First-principles data

Within PET-OMat-S (machine-learned potential), YScSi<sub>2</sub>O<sub>7</sub> [#5] ((001)-plane biaxial strain: -0.75%) is found to have an energy relative to the unstrained cell of 0.947 meV/atom and a mean in-plane stress, positive in tension of -1.593 GPa.
Within MACE-MPA-0 (machine-learned potential), RbGaH<sub>4</sub> [#119] (+1.5% [001]/[110] shear strain) is found to have an energy relative to the unstrained cell of -0.347 meV/atom and a shear stress of -0.345 GPa.
Within DFT-LDA, Ga<sub>2</sub>SbAs [#115] (+3.38% [100]/[001] shear strain) is found to have an energy relative to the unstrained cell of 4.092 meV/atom and a shear stress of 1.562 GPa.
tantalum pentoxide [#59] ((001)-plane biaxial strain: -1.2%) was studied in SevenNet-0 (machine-learned potential), where its energy relative to the unstrained cell equals 5.529 meV/atom and its mean in-plane stress, positive in tension equals -5.262 GPa.